Simulation summary

An O atom (neighbours Ga at 1.82 Å (which has 4 O), Zn at 1.91 Å (4 O), Zn at 2.01 Å (4 O); 3.04 Å from the defect) at an O vacancy holding one H (charge +1; as H on metal; the missing O was bonded to 1 Ga and 3 Zn; nearest metals Zn at 1.8 Å, Zn at 1.9 Å, Zn at 2.6 Å, Ga at 3.0 Å and In at 3.4 Å) in amorphous InGaZnO4 was studied in HSE06 on r²SCAN geometries (remark: such values missed their lab check; a learned potential made the glass), where its quadrupole coupling C_Q of ¹⁷O equals 4.83 MHz and its field-gradient asymmetry η equals 0.81.